At the HSE06 on r²SCAN geometries level, an O atom (bonded to 2 In, 1 Ga and 1 Zn; to 1 In, 1 Ga and 1 Zn without the defect; 2.86 Å from the defect) at an O vacancy with one H 2.6 Å away (charge -1; as H on metal; the missing O was bonded to 1 In, 1 Ga and 2 Zn; the metals nearest to the vacant site are Ga at 1.6 Å, In at 1.7 Å, Zn at 2.2 Å, Zn at 2.3 Å and Zn at 3.6 Å) in amorphous 2:1:1 indium-gallium-zinc oxide (remark: such values missed their lab check; a learned potential made the glass; metals trap two of the electrons, and in HSE06 such forms are almost never as stable as charge +1) shows a ¹⁷O NMR quadrupolar coupling parameter C_Q of 3.76 MHz.

According to ωB97M-V/SMD//B3LYP-D4, the intermediate for Ge-Si bond breaking in aqueous HF etching of SiGe (cluster model Ge(SiH3)(OH)2-SiH3) (2 further explicit waters, etchant at 1 mol/L, direct path with no adduct; at this point: with the bond broken and a new group on the center) has a partial charge on the central Ge from IAO population analysis of 1.37 e, an IAO charge on the leaving Si of -0.21 e and a WBI of the newly formed Ge–F bond of 0.60.

According to r²SCAN+rVV10, a free-standing α-PbO2-type (Pbcn) GeO2(100) slab with 12 cation layers (indexed with a = 4.3 Å, b = 5.3 Å, c = 4.8 Å, no adsorbates) (remark: not checked against measurements) has a surface formation energy (mean of both faces) of 2.10 J/m², an E − E_bulk(rutile, P42/mnm) of 377.5 meV per cation, a total energy of the uncleaved crystal relative to that of bulk rutile (space group P42/mnm) of 99.7 meV per cation and an absolute vacuum-level difference between the two surfaces of 0.00 eV.

According to RPBE on rescaled r²SCAN geometries, the H-N pair (interstitial H and interstitial N) in Nb [Im-3m] (108-site supercell, 2.58 Å apart, sharing 2 host neighbours, H beside 4 Nb, N beside 6 Nb) (remark: not checked against measurements; the interaction reaches far, so further shells and periodic images may matter) has a binding energy E_b (positive values indicate an attractive interaction) of -0.097 eV.